The point defect Pb<sub>Ga</sub> (site 2 of 2) in manganese gallium oxide (I-4) (1 out of 10) was studied in LDA+U, where its total magnetic moment per cell equals 24 μ_B and its largest local spin magnetic moment μ<sub>spin</sub> equals 4.577 μ_B.
CdHgZnS<sub>3</sub>(100) surface (P2<sub>1</sub>) (12.0 Å slab) was studied in SevenNet-0 (machine-learned potential), where its specific surface energy equals 0.26 J/m².
The point defect Si<sub>N</sub><sup>0</sup> (site 1 of 2) in Hf<sub>4</sub>SiN<sub>3</sub> (P6<sub>3</sub>/mmc) (cell size N<sub>atoms</sub> = 64) was studied in r2SCAN meta-GGA, where its density of states N(E) averaged over approximately E<sub>F</sub> ± 0.4 eV equals 0.325 states/eV per atom.
In<sub>2</sub>AlAsSb<sub>2</sub>(100) surface (I-4m2) (4.4 Å slab) was studied in HSE06 hybrid DFT, where its calculated E<sub>g</sub> equals 1.56 eV.
Within DFT (PBEsol), a (001) film of Cu2Al (about 8 Å thick ({0001} on the underlying hexagonal axes), with Ti for the outermost Al) is found to have a work function of 4.58 eV.
Within DFT (PBEsol), Ta substituting for Nb in NbMo2CrC2 (P3m1) (1 in 4) (remark: doubtful: the average over energy may be far from the value at the Fermi level itself, and can even change the other way) is found to have a density of states N(E) averaged over approximately E<sub>F</sub> ± 0.4 eV of 0.580 states/eV per atom.
The point defect Rh<sub>Si</sub> in zirconium(IV) silicate (I4<sub>1</sub>/amd) (1 out of 6) was studied in DD-RSH-CAM (remark: doubtful), where its calculated width of the largest electronic gap close to E<sub>F</sub> equals 4.539 eV. Experiment gives undoped ZrSiO4 (body-centred tetragonal, I41/amd) a band gap of 6.5 eV (approximate).
Within r2SCAN+rVV10, 1T-silicon ditelluride (P-3m1) is found to have a density of states N(E) averaged over approximately E<sub>F</sub> ± 0.4 eV of 0.376 states/eV per atom.
Within BEEF-vdW, Mo<sub>2</sub>VSe<sub>5</sub>Te (Cm) is found to have a density of states N(E) averaged over approximately E<sub>F</sub> ± 0.2 eV of 0.307 states/eV per atom, an electron spin polarization in an energy window around E<sub>F</sub> of -11.90 % and a largest local spin magnetic moment μ<sub>spin</sub> of 0.587 μ_B.
Within WC, the (10-11) surface of Pd2CuSn4 (R-3m) (11.0 Å film) (remark: doubtful) is found to have a density of states N(E) averaged over approximately E<sub>F</sub> ± 0.2 eV of 0.348 states/eV per atom.
Ca<sub>2</sub>ZnGa<sub>6</sub>(110) surface (C2/m) (5.0 Å slab) was studied in HISS (remark: doubtful: it includes the strain energy of another functional's geometry), where its specific surface energy equals 0.71 J/m².
ScAgZn<sub>2</sub>(110) surface (Fm-3m) (9.0 Å slab) was studied in HSE06 hybrid DFT (remark: doubtful: it includes the strain energy of another functional's geometry), where its specific surface energy equals 1.17 J/m².